Simulation summary

| Formula | Symmetry | System | Method | Outer atoms move out from slab middle (La) [Å] |
|---|---|---|---|---|
| lanthanum silver oxide LaAgO$_{2}$ | #194 | (10-11) surface plane, terminated by half a layer of La, with O beneath | r²SCAN | -0.22 |